Experimentally, the (110) surface of InP (F-43m) has a surface energy of 0.86 J/m² (single crystal, (110) face, indentation bend fracture). PBE gives the (110) face of indium monophosphide (thickness t = 4.2 Å) (remark: doubtful: it includes the strain energy of another functional's geometry) a surface energy of 0.51 J/m².
PBEsol gives the (001) face of rutile vanadium(IV) oxide (P4₂/mnm, No. 136) (thickness t = 7.0 Å) a surface energy of 1.44 J/m².
PBEsol gives the (110) surface of NaH (Fm-3m) (8.5 Å film) (remark: doubtful: it includes the strain energy of another functional's geometry) a surface energy of 0.50 J/m².
MACE-MPA-0 (machine-learned potential) predicts that the (110) face of zinc-blende gallium bismide (thickness t = 9.0 Å) has a surface energy of 0.29 J/m².
WC gives the (010) surface of Hf2TiCN2 (Imm2) (9.0 Å film) (remark: doubtful: it includes the strain energy of another functional's geometry) a surface energy of 1.76 J/m².
PET-OMat-S (machine-learned potential) predicts that the (0001) face of AgAl intermetallic (R3̄m, No. 166) (thickness t = 9.0 Å) has a surface energy of 0.84 J/m².
PBE predicts that the (100) face of Hf₄CN (Cmmm, No. 65) (thickness t = 11.4 Å) has a surface energy of 2.36 J/m².
PBE predicts that the (010) surface of In4GaPAs4 (Imm2) (4.2 Å film) (remark: doubtful: it includes the strain energy of another functional's geometry) has a surface energy of 0.39 J/m².
PBEsol gives the (111) surface of AuBi2 (Fm-3m) (12.3 Å film) (remark: doubtful: it includes the strain energy of another functional's geometry) a surface energy of 0.58 J/m².
Experimentally, Nb (Im-3m) has a mean surface energy of 2.1 J/m² (high temperature, near melting point). LDA predicts that the (110) face of columbium (thickness t = 4.7 Å) (remark: doubtful: it includes the strain energy of another functional's geometry) has a surface energy of 2.41 J/m².
r2SCAN predicts that the (100) face of alpha-cristobalite-like carbon dioxide (thickness t = 4.0 Å) has a surface energy of -0.67 J/m².
PET-MAD-S 1.6 (machine-learned potential) gives the (112̄0) face of ordered PbS₀.₅Se₀.₅ (R3̄m, No. 166) (thickness t = 4.2 Å) a surface energy of 0.22 J/m².
PBE predicts that the (112̄0) face of TaInSe₂ (tantalum indium selenide) (P6̄m2, No. 187) (thickness t = 6.8 Å) (remark: doubtful: it includes the strain energy of another functional's geometry) has a surface energy of 0.79 J/m².
PBE gives the (110) surface of Na2LiGaAs2 (Cmce) (13.9 Å film) a surface energy of 0.50 J/m².
SevenNet-0 (machine-learned potential) predicts that the (110) face of Nb₅CN₄ (I4/m, No. 87) (thickness t = 9.9 Å) has a surface energy of 1.13 J/m².
PET-MAD-S 1.6 (machine-learned potential) predicts that the (100) face of ordered Cs₀.₅Li₀.₅Br (P4/nmm, No. 129) (thickness t = 15.7 Å) has a surface energy of 0.19 J/m².
PET-OMAD-S (machine-learned potential) predicts that the (112̄0) face of Ti₂CN (R3̄m, No. 166) (thickness t = 7.5 Å) has a surface energy of 3.48 J/m².
MACE-MPA-0+D3(BJ) (machine-learned potential) gives the (112̄0) face of ordered Mg₀.₅Zn₀.₅O (R3̄m, No. 166) (thickness t = 4.5 Å) a surface energy of 2.23 J/m².
PBE predicts that the (112̄0) face of ZnMgSSe (P3m1, No. 156) (thickness t = 10.1 Å) has a surface energy of 0.30 J/m².
Experimentally, Ag (Fm-3m) has a mean surface energy of 1.14 J/m². EAM (force field) predicts that the (110) surface of Ag (Fm-3m) (11.7 Å film) has a surface energy of 0.76 J/m².
PBE+D3 gives the (112̄0) face of ordered AlP₀.₅As₀.₅ (P3m1, No. 156) (thickness t = 7.9 Å) (remark: doubtful: it includes the strain energy of another functional's geometry) a surface energy of 0.90 J/m².
MACE-MPA-0 (machine-learned potential) gives the (10-11) surface of Y2TeO6 (R-3) (4.9 Å film) a surface energy of 0.75 J/m².
PBE gives the (110) face of C49 zirconium disilicide (thickness t = 14.3 Å) (remark: doubtful: it includes the strain energy of another functional's geometry) a surface energy of 1.79 J/m².
optB88-vdW predicts that the (100) face of CoNiSi₄ (cobalt nickel silicide) (C2/m, No. 12) (thickness t = 12.4 Å) (remark: doubtful: it includes the strain energy of another functional's geometry) has a surface energy of 1.44 J/m².